| compound | symmetry | system | theory | remark | result |
|---|---|---|---|---|---|
| La4As3 | I-43d | geometry optimized at the r²SCAN level | r²SCAN with spin–orbit coupling + Boltzmann transport with a constant relaxation time | the same calculation in r2SCAN missed its lab check on Hall coefficients for a constant mean free path; without dispersion, so weakly bound layers or chains may lie too far apart; the mean Hall coefficient's sign depends on the scattering that is assumed | ordinary Hall coefficient R0 in the weak-field limit at 295 K (negative for electron-like carriers) 2.81 ×10⁻¹⁰ m³/C |
| the gas-phase dissociative electron attachment e⁻ + BMe2(NMe3) → BMe2⁻ + NMe3 | - | - | r²SCAN-D4//ωB97X-D3(BJ) | not checked against measurements | thermochemical onset at 0 K 1.18 eV |
| elementary step Ru(C2H4)* + * → Ru* + C2H4* on Ru(0001) | - | - | RPBE//rev-vdW-DF2 | - | forward barrier Ea,fwd, referenced to the adsorbed reactant 0.56 eV |
| the gas-phase ion-pair formation e⁻ + AcOH → HOCO⁺ + CH3⁻ + e⁻ | - | parent molecule: acetic acid | PBE0-D3(BJ)//ωB97X-D3(BJ) | not checked against measurements | thermochemical onset at 0 K 12.15 eV |
| pristine W(110) compared to a-SiO2 with a surface OH density of 4.1 per nm² | - | initial uptake of HfCl4 after the inhibitor benzotriazole (100 Pa; a layer with a one-molecule gap in each cell wherever it stays), precursor pressure of 10 Pa | transition-state theory on optB88-vdW//r²SCAN+rVV10 (no better than guessing on published processes) | r2SCAN+rVV10 missed its lab check on sticking probabilities; first steps on ideal surfaces, not a film's selectivity; one patch of a glass that a learned potential made; the slab has a lower form; this approach missed its lab check on selectivity; uptake on SiO2 may be too low; uptake on W(110) may be too high | orders of magnitude by which uptake on W(110) is faster than on SiO2 at 150 °C 0.0; orders of magnitude by which uptake on W(110) is faster than on SiO2 at 350 °C 2.5 |
| interstitial hydrogen in amorphous indium gallium zinc oxide (In:Ga:Zn = 1:3:2) | - | total charge -1, r(H–In) = 1.73 Å, r(H–Zn) = 1.91 Å, r(H···O) = 2.31 Å to the nearest O | DFT-r2SCAN | a learned potential made the glass; this method's wavenumbers just missed their lab check | maximum harmonic vibrational wavenumber of H 1815 cm^-1; QB(H) -0.39 e |
| indium zinc oxide (amorphous, 1 In per 3 Zn) | - | In atom (neighbours O at 2.10, 2.10, 2.12, 2.21 and 2.27 Å; nearest metal Zn at 3.26 Å; 2.6 Å from the defect) at an O vacancy (charge +1; the missing O was bonded to 2 In and 2 Zn; nearest metals In at 1.8 Å, Zn at 2.3 Å, In at 2.6 Å, Zn at 3.2 Å and Zn at 3.3 Å) | DFT-r2SCAN | not checked against measurements; a learned potential made the glass; it may ionize in a larger cell; this method's Ga and In couplings were 30 to 70% too small in two measured radicals; the isotropic part lacks core polarization; this form is never the stable one in HSE06 | isotropic ¹¹⁵In HFCC 82.0 MHz; ¹¹⁵In hyperfine interaction along the principal axis of weakest coupling 76.0 MHz; intermediate-magnitude principal value of the ¹¹⁵In hyperfine tensor 77.0 MHz; largest-magnitude principal value of the ¹¹⁵In hyperfine tensor 93.0 MHz |
| aqueous [Cu(C2H4NO2)(H2O)] | - | distorted T-shaped, singlet, ligand bound by 1 amine N and 1 carboxyl O; ligand, in any protonation state: glycinate | ωB97M-V/SMD//B3LYP-D4 with no outer waters | - | Cu–N(amine) Wiberg bond index 0.24; Cu–ligand Wiberg bond order (carboxyl O donor) 0.07; Cu–OH2 Wiberg bond index 0.18 |
| Sn2Rh | I4/mcm | geometry optimized at the r²SCAN level | PBEsol + Boltzmann transport with a constant mean free path | not checked against measurements | orbital contribution to the transverse MR ratio (3-axis avg., B·λ = 100 T·nm) 2.6 %; orbital contribution to the transverse MR ratio (3-axis avg., B·λ = 1000 T·nm) 56 %; orbital contribution to the longitudinal magnetoresistance at Bλ = 100 T nm, averaged over x, y and z 1.4 %; orbital contribution to the longitudinal magnetoresistance at Bλ = 1000 T nm, averaged over x, y and z 21 % |
| amorphous InGaZnO_x (In/Ga/Zn molar ratio 1/1/2) | - | Ga atom (neighbours O at 1.88, 1.89, 1.91 and 2.00 Å; nearest metal Zn at 2.77 Å; 1.77 Å from the defect) with the most spin in its sphere at an O vacancy (charge +1; the missing O was bonded to 2 In and 1 Ga; nearest metals Ga at 1.8 Å, In at 2.2 Å, In at 2.2 Å, Ga at 3.3 Å and Ga at 3.5 Å) | DFT-r2SCAN | a learned potential made the glass; it may ionize in a larger cell; this form is never the stable one in HSE06 | s-projected atomic spin population (PAW sphere) 0.038 electrons; p-orbital spin population in the atom's PAW sphere 0.046 electrons; d spin density integrated over the atom's PAW sphere 0.010 electrons |
| amorphous HfO2 with 6.7 OH per nm² | - | bis(ethylcyclopentadienyl)ruthenium adsorbed on a full inhibitor layer of trimethoxy(propyl)silane (bound by Si(nPr)(OMe)3 + H* → SiC5H13O2* + CH4O; 2.5 per nm²), 1.19 nm² cell | transition-state theory on HSE06-D3(BJ)//r²SCAN+rVV10 | not checked against measurements; one patch of a glass that a learned potential made; with estimated vibrations | Arrhenius E_des for intact molecular desorption at 250 °C 0.63 eV; log10 of the rate constant for non-dissociative desorption in s⁻¹ at 150 °C 10.7; log10 of the rate constant for non-dissociative desorption in s⁻¹ at 250 °C 12.2 |
| amorphous InGaZnO_x (In/Ga/Zn molar ratio 5/1/6) | - | O atom (neighbours Zn at 1.94 Å (which has 4 O), Zn at 1.96 Å (4 O), Zn at 1.96 Å (4 O), In at 2.28 Å (6 O); 3.84 Å from the defect) at an O vacancy holding one H (charge +1; as H on metal; the missing O was bonded to 2 In and 2 Zn; nearest metals Zn at 2.0 Å, In at 2.2 Å, Zn at 2.2 Å, In at 2.3 Å and Ga at 3.7 Å) | HSE06 ΔSCF on r²SCAN geometries | not checked against measurements; a learned potential made the glass; without the cell's charged background, about 0.2 eV higher per unit of positive charge | core-electron binding energy shift ΔCEBE of O 1s from the O mean in the defect-free film -0.16 eV |
| Si(111), with one H on each top Si atom, then modified (H replaced by Cl: 5.2 per nm²) | - | recoil ejection of SiCl from the surface, kick along the outward normal to the group SiCl as a whole, which has 3 Si-Si bonds to the surface and whose Si lies 2.07 Å below the highest atom, 1.15 nm² cell at 0 K, one trajectory after a recoil of 8.998 eV | r²SCAN molecular dynamics | - | Δz of SiCl at 129.84 fs 3.50 angstrom |
| ferroelectric orthorhombic (Pca2_1) Hf0.25Zr0.75O2 with 3.12% uncompensated oxygen vacancies (per O site) | - | no applied stress, random alloy modelled by one Zr24Hf8O62 SQS, single-domain, axis convention: 1 the longest axis, 3 parallel to P on the fluorite-referenced branch | DFT-HSE06 | not checked against measurements | piezoelectric modulus e33 -1.66 C/m²; piezoelectric modulus e31 -1.76 C/m²; piezoelectric modulus e32 -1.63 C/m²; piezoelectric modulus e15 -0.29 C/m²; piezoelectric modulus e24 0.61 C/m² |
| Cu(111) carrying one adatom | - | reaction Cu(hfac)2* → Cu(hfac)2(g) at the added Cu atom (originally bonded to 3 Cu), A = 1.37 nm² per surface cell | r²SCAN+rVV10 | not checked against measurements; a state may be metastable; crowded by its periodic images | desorption energy (E_des) of the etch product 2.14 eV |
| clean Ta(110) | - | ordered monolayer of the phosphonic acid C12H27O3P (R-PO(OH)2 → RPO3H* + ½ H2, R = dodecyl), coverage 5.21 molecules nm⁻², 2 per surface cell | optB88-vdW on rev-vdW-DF2 geometries | not checked against measurements; noisy by about 0.05 eV | work function of the surface without the monolayer 4.99 eV |
| wurtzite AlN with 12.5% B and 12.5% Gd on the cation sublattice | - | stress-free, Al36B6Gd6N48 SQS supercell, one configuration | DFT-r2SCAN | the same calculation in r2SCAN+rVV10 missed its lab check | thickness-mode electromechanical coupling coefficient kt² 7.6 % |
| Ta4N5 | I4/m | Cu on the Ta site (Cu(Ta)) | RPBE on r²SCAN geometries | not checked against measurements | solution energy of Cu relative to bulk Cu and bulk Ta 3.28 eV |
| w-Ga0.75Sc0.25N:B with B at 12.5% of cation sites | - | stress-free, Ga30Sc12B6N48 SQS supercell, one configuration | r²SCAN+rVV10 | not checked against measurements | thickness-mode electromechanical coupling coefficient kt² 12.4 % |
| β-Si3N4 | - | O–O complex (O(N)–O(N)), charge 0, on the N site with 3 Si at 1.73 to 1.74 Å, atom: O with 2 Si at 1.61 to 1.62 Å, part of the defect | PBEsol ΔSCF on r²SCAN geometries | such values missed their lab check | O 1s XPS chemical shift vs. O on the N site (q = +1) -2.45 eV |
| short-circuited Ir(111)/Hf0.5Zr0.5O2(001)/Ir(111) capacitor with a polar Pca2_1 film | - | thickness: 8 cation planes, alloy: ordered, electrodes: fcc Ir strained to the film, model: abrupt single-domain, P reference: cubic fluorite, plane numbering: along P | r²SCAN+rVV10 | not checked against measurements; the electrode is strained by up to 6.7% | avg. cation Bader charge, cation plane no. 1 2.59 e; avg. cation Bader charge, cation plane no. 2 2.67 e; avg. cation Bader charge, cation plane no. 3 2.67 e; avg. cation Bader charge, cation plane no. 4 2.67 e; avg. cation Bader charge, cation plane no. 5 2.67 e; avg. cation Bader charge, cation plane no. 6 2.67 e |
| the aqueous reaction H2O + Ge(GeH3)3(SiH2OH) → SiH2(OH)2 + GeH(GeH3)3 | - | undissociated molecules at 1 mol/L in pure water, no explicit solvent | PBE0-D3(BJ)/SMD//B3LYP-D4 | checked against only a few measurements | ΔG at 25 °C -70.8 kJ mol⁻¹ |
| H/Al(110) with 8.9 H atoms nm⁻² adsorbed on the originally clean surface | - | A = 0.90 nm² per surface cell | r²SCAN+rVV10 | a rebuilt layer, which a real surface needn't reach; from a provisional projection | average ICOHP per intact Al–Al back bond before the surface is modified, for a lifted surface Al that goes on to bind 5 added H -2.68 eV; average ICOHP of the intact back bonds to Al after modification, for a lifted surface Al atom bonded to 5 added H -0.82 eV |
| interstitial chlorine in amorphous indium gallium zinc oxide (In:Ga:Zn = 4:1:1) | - | for EF at the CB minimum and ½Cl2 as the reservoir, at the position where Cl settles at charge -1 as chloride, with bond distances to In of 2.59, 2.72 and 2.72 Å | DFT-r2SCAN | a learned potential made the glass; not checked against measurements; one site in one model | energy required to form the defect in charge state -1 -0.63 eV |